Compound & Space group & System & Functional & Remark & Result \\
\hline
cubic ThAs & No. 225 & (100) facet, ThAs-terminated, with ThAs beneath & r²SCAN+rVV10 & - & vacuum work function 3.11 eV \\
cubic GaAl3P4 & No. 215 & V_Ga defect & r²SCAN with HSE06 band edges & further charges may be stable & unpaired electron number in the q = +3 state 0.00; unpaired electron number in the q = +1 state 0.00; unpaired electron number in the q = -1 state 2; unpaired electron number in the q = -2 state 1; unpaired electron number in the q = -3 state 0.00 \\
CaMg2Bi2 & P-3m1 & (10-10) surface, ending in half a plane of Ca over MgBi & r²SCAN+rVV10 & - & out-of-plane displacement of outer calcium atoms (positive away from the slab centre) -0.45 Å \\
InGaZnO4 & P2/m & Hf on In's site next to a vacancy of Zn, an ordered alloy & HSE06 & the host may rearrange around Hf_In–v_Zn(+1) & metastable (+/0) thermodynamic transition level above the valence band edge 0.86 eV; metastable (+/0) thermodynamic transition level below the conduction band edge 2.12 eV \\
CuAlS2 & P-4m2 & Si on Al's site & HSE06 & - & (+/0) thermodynamic transition level above the valence band edge 2.12 eV; (+/0) thermodynamic transition level below the conduction band edge 0.63 eV; (0/-) thermodynamic transition level above the valence band edge 2.13 eV; (0/-) thermodynamic transition level below the conduction band edge 0.63 eV \\
MgCd3Te4 & Amm2 & Li on Mg's site & r²SCAN+rVV10 with HSE06 band edges & - & (0/-) thermodynamic transition level above the valence band edge 0.07 eV; (0/-) thermodynamic transition level below the conduction band edge 1.85 eV \\
NaInGe2O6 & C2/c & (110) surface, ending in O over InO & r2SCAN & - & out-of-plane displacement of outer oxygen atoms (positive away from the slab centre) 0.13 Å \\
monoclinic CaCdSn2Se4 & No. 10 & V_Ca defect, growth conditions giving the lowest defect formation energy & r²SCAN+rVV10 with HSE06 band edges & - & energy of formation for net charge 0 with the electron chemical potential at the VBM 0.23 eV; energy of formation for net charge -1 with the electron chemical potential at the VBM 0.23 eV; energy of formation for net charge -2 with the electron chemical potential at the VBM 0.23 eV \\